## AgAl4 [R-3m]
HSE06 results
lowest zone-center optical phonon frequency (negative if imaginary): 72.85 cm^-1

## Bi2STeCl2 [P3m1], ε_[0001] = -1%, uniaxial
r²SCAN+D3(BJ) results
lowest zone-center optical phonon frequency (negative if imaginary): 21.23 cm^-1

## TeOF2 [Pca2_1]
rVV10 results
lowest zone-center optical phonon frequency (negative if imaginary): 40.41 cm^-1

## Li8SF6 [R-3]
PBEsol results
lowest zone-center optical phonon frequency (negative if imaginary): 131.7 cm^-1
mean electronic dielectric constant ε_∞: 2.420
n_avg (long-wavelength limit, mean over directions): 1.556
optical birefringence (extraordinary minus ordinary): 0.003